Calculated properties

With mBEEF, we obtain for the (0001) face of Sc4Ir3 (R-3m) (d_slab = 7.3 Å) an electron work function of 2.87 eV. With DFT-LDA, we obtain for the (101) face of Li4SSe (P4/mmm) (d_slab = 13.4 Å) a conduction band minimum below the vacuum level of 1.65 eV. With BLYP, we obtain for the (100) face of ZrNb2VN4 (Imm2) (d_slab = 7.4 Å) a density of states N(E) averaged over approximately EF ± 0.2 eV of 0.675 states/eV per atom. Calculations on Ba4N2ClI (C2/m) with r2SCAN0 yield a calculated bandgap energy of 2.78 eV. With HSE, we obtain for Cu10Zn8InSn (I4/mmm) (remark: doubtful: the cell and its end members may not have kept one structure) an alloy formation enthalpy from the P4/mmm parent compounds Cu5Zn4In and Cu5Zn4Sn of -1.874 meV atom⁻¹. Calculations on a (001)-oriented slab of ZrGa2Al3 (approximately 12 Å thick, indexed in the ordered unit cell, with Ge on the outermost Al sites) with r²SCAN yield a density of states N(E) averaged over approximately EF ± 0.2 eV of 0.388 states/eV per atom. Calculations on an iron dopant on a rhodium site (FeRh) in ScRhCu2 (P4/mmm) (substitution level 1/8) with r²SCAN (remark: doubtful) yield an energy of substitution of 2.61 eV. With HSE, we obtain for Hf2Al (P6_3/mmc) a ΔEf of -0.29 eV per atom. Calculations on the (11-20) face of Co3Ag (P-6m2) (d_slab = 5.2 Å) with WC (remark: doubtful: it includes the strain energy of another functional's geometry) yield a surface energy σ of 2.50 J m-2. Calculations on the (010) face of MnCoB2 (Pmc2_1) (d_slab = 7.9 Å) with GGA-PBEsol yield an electron work function of 4.56 eV. Calculations on a copper dopant on a silver site (CuAg) in CsAgF3 (C2/m) (substitution level 1/6) with GGA-PBEsol yield a density of states N(E) averaged over approximately EF ± 0.4 eV of 0.256 states/eV per atom, a spin polarization near the Fermi level of 3.58 % and a net spin magnetic moment per cell of 0.104 μ_B. With PET-MAD-S 1.6 (machine-learned potential), we obtain for AgCd2AlS4 (I-42m) an elastic stiffness c44 of 26.15 GPa, a νH of 0.365, a longitudinal wave speed cL in a polycrystal of 4.470 km/s, a transverse elastic wave velocity in the polycrystal of 2.060 km/s and a Debye temperature ΘD from the average sound velocity of 242.2 K. Calculations on the (010) surface of Ti2TaAl3 (Cmmm) (11.9 Å film) with MS-B86bl yield a calculated bandgap energy of 0.00 eV. With r²SCAN, we obtain for CrCo3 (I4/mmm) (remark: doubtful) a ΔEf of 0.24 eV per atom. With HISS, we obtain for Sc2HfS4 (Cmmm) a density of states N(E) averaged over approximately EF ± 0.4 eV of 0.338 states/eV per atom. Calculations on Zr6AlGaP (P-6) with HISS yield a calculated bandgap energy of 0.00 eV.